First-principles data

At the r2SCAN meta-GGA level, Ca$_5$Pu$_3$N$_8$ (#166) shows a net spin moment of 0.62 μB per atom.
At the r²SCAN+rVV10 level, CsScP$_2$Se$_2$S$_5$ (#5) shows a ΔE(VB1–VB2) of 0.10 eV.
According to r2SCAN meta-GGA, LaAg7Zn5 (Imm2) has an atomic volume of 17.5 Å³ per atom.
At the r²SCAN+rVV10 level, Y$_2$RhBi (#11) shows a DOS at the Fermi level of 0.20 per eV per atom.
According to r2SCAN meta-GGA, ScAgBi$_2$ (#123) has a plasma energy of 6.36 eV, a root mean square (RMS) electron velocity on the Fermi surface of 8.37 ×10⁵ m/s, a ρλ of 11.3 ×10⁻¹⁶ Ω m², a lowest Drude plasma frequency of 5.05 eV, a ħω_p (max) of 6.93 eV and a resistivity scaling figure of merit ρλ for the best axis of 9.91 ×10⁻¹⁶ Ω m².
According to r²SCAN+rVV10, C$_{17}$H$_{13}$N$_3$O (#2) has a theoretical direct gap E$_g$^dir of 1.57 eV.
At the r2SCAN meta-GGA level, FeCo5Ni2 (I4/mmm) shows a ΔH$_f$ of 0.01 eV atom⁻¹.
At the HSE06 hybrid DFT level, C$_{10}$H$_8$O$_2$ (#2) shows a theoretical band-gap energy of 3.78 eV.
According to r2SCAN meta-GGA, Mo$_2$CrPd$_8$ (#12) has a 46 component of the elastic stiffness tensor in Voigt notation of 0.1 GPa.
According to r2SCAN meta-GGA, BaPd3F9 (C2221) has an atomic volume of 15.9 Å³ per atom.
At the r2SCAN meta-GGA level, LaCo$_4$Si (#65) shows a ΔH$_f$ of -0.18 eV atom⁻¹.
At the r2SCAN meta-GGA level, Mg8Cu2In (C2/m) shows a DOS at the Fermi level of 0.38 per eV per atom.
According to r2SCAN meta-GGA, Tl$_3$Cu$_2$MgF$_9$ (#123) has a saturation magnetisation μ_0M_s of 0.11 T and a Fermi-level spin polarization of -100 %.
According to r2SCAN meta-GGA, ordered IrGa$_{0.5}$Al$_{0.5}$ (#123) has an average QTAIM charge of Ir of -1.59 e, an average QTAIM charge of Ga of 0.89 e and an average QTAIM charge of Al of 2.29 e.
At the HSE06 hybrid DFT level, CH$_7$N$_9$ (#14) shows a theoretical direct gap E$_g$^dir of 6.22 eV and a theoretical E$_g$^SOC of 6.22 eV.
At the r2SCAN meta-GGA level, CaSiF6 (R-3) shows a 15 component of the elastic stiffness tensor in Voigt notation of -12.1 GPa.
According to r2SCAN meta-GGA, Ti2IrPt5 (Pbam) has an ε$_1$ at 633 nm of 20 and an ε″(633 nm) of 41.
According to r2SCAN meta-GGA, MoNiP$_2$ (#62) has a partial DOS of Mo 4d states at E$_F$ per eV and Mo atom of 0.54, a partial DOS of Ni 3d states at E$_F$ per eV and Ni atom of 0.43 and a partial DOS of P 3p states at E$_F$ per eV and P atom of 0.19.
According to HSE06 hybrid DFT, Tl$_3$Dy$_2$AcTe$_6$ (#12) (remark: 4f levels left out) has a theoretical direct gap E$_g$^dir of 1.84 eV, a theoretical E$_g$^SOC of 1.08 eV and a theoretical minimum direct band gap with spin-orbit coupling of 1.62 eV.
At the r2SCAN meta-GGA level, CaSc$_2$Pd$_3$ (#123) shows a zz component of the Ca electric-field-gradient tensor in its principal axis system of -2.29 ×10²¹ V/m², a η$_Q$(Ca) of 0.00, an absolute value of eQV_zz/h at the calcium nucleus of 2.26 MHz, a highest Ca NQR frequency of 0.483 MHz, a zz component of the Sc electric-field-gradient tensor in its principal axis system of 0.80 ×10²¹ V/m² and a η$_Q$(Sc) of 0.00.
According to r²SCAN+rVV10, Cs$_3$Pu$_4$Br$_{12}$ (#71) has a Pu–Br nearest-neighbor distance of 2.94 Å and a Cs–Br nearest-neighbor distance of 3.59 Å.
According to r2SCAN meta-GGA, CaAu7Zn5 (Imm2) (remark: metallic, and in good metals electrons carry most of the heat) has a Pugh's ratio B/G of 5.99, a longitudinal elastic wave velocity (v$_l$) of 3.24 km/s, a shear wave velocity of 1.20 km/s, an average elastic wave velocity v$_m$ of 1.36 km/s, a Debye temperature (Θ$_D$) of 157 K and a minimum lattice thermal conductivity κ$_{min}$ of 0.47 W m⁻¹ K⁻¹.
According to r2SCAN meta-GGA, La2Ni3AuSi4 (P-4m2) has a plasma energy of 4.39 eV, a root mean square (RMS) electron velocity on the Fermi surface of 5.31 ×10⁵ m/s, a ρλ of 13.8 ×10⁻¹⁶ Ω m², a lowest Drude plasma frequency of 3.12 eV, a ħω_p (max) of 4.90 eV and a resistivity scaling figure of merit ρλ for the best axis of 11.2 ×10⁻¹⁶ Ω m².
At the r2SCAN meta-GGA level, CsRhS2 (R-3m) shows a density of states effective mass for electrons of 1.7 m0, a N$_c$ at 300 K of 5.5e+19 cm⁻³, an energy of the next conduction band above the lowest one of 0.76 eV, an effective mass of a hole (m*$_h$) of 1.2 m0, a valence-band density-of-states effective mass of 4.7 m0 and a VB effective density of states at 300 K of 2.5e+20 cm⁻³.
At the r2SCAN meta-GGA level, La$_6$Co$_2$Ge (#71) shows a net spin moment of 0.00 μB per atom.
According to r2SCAN meta-GGA, BaIrH5 (Pna21) has a theoretical band-gap energy of 2.75 eV.
According to r2SCAN meta-GGA, Nb6CoRu5 (C2/m) has a mean Bader basin volume V$_{Bader}$ of Nb of 13.5 Å3, a mean Bader basin volume V$_{Bader}$ of Co of 14.1 Å3 and a mean Bader basin volume V$_{Bader}$ of Ru of 18.4 Å3.
At the r2SCAN meta-GGA level, Ba$_2$Pd$_5$Si$_4$ (#69) shows a zz component of the Ba electric-field-gradient tensor in its principal axis system of 13.7 ×10²¹ V/m², a η$_Q$(Ba) of 0.61, an absolute value of eQV_zz/h at the barium nucleus of 78.1 MHz, a highest Ba NQR frequency of 41.4 MHz, a zz component of the Si electric-field-gradient tensor in its principal axis system of 1.55 ×10²¹ V/m² and a η$_Q$(Si) of 0.28.
According to r²SCAN+U, KMg2MoF8 (C2/m) has a density of states effective mass for electrons of 0.37 m0, a N$_c$ at 300 K of 5.7e+18 cm⁻³, an energy separation to the next conduction band of the same spin of 0.63 eV, a ΔE from CBM to opposite-spin CBM of 0.12 eV, a valence-band density-of-states effective mass of 28 m0 and a VB effective density of states at 300 K of 3.7e+21 cm⁻³.
According to r2SCAN meta-GGA, Pd$_2$PtIn (#59) has a ΔH$_f$ of -0.45 eV atom⁻¹.
At the r2SCAN meta-GGA level, tetragonal LaOF shows an absolute value of eQV_zz/h at the oxygen nucleus of 0.091 MHz, a highest O NQR frequency of 0.027 MHz, a zz component of the F electric-field-gradient tensor in its principal axis system of -0.031 ×10²¹ V/m² and a η$_Q$(F) of 0.03.
At the HSE06 hybrid DFT level, RbSrCeCl6 (P-31c) shows a largest absolute integrated magnetization in any Ce atomic sphere of 0.98 μB.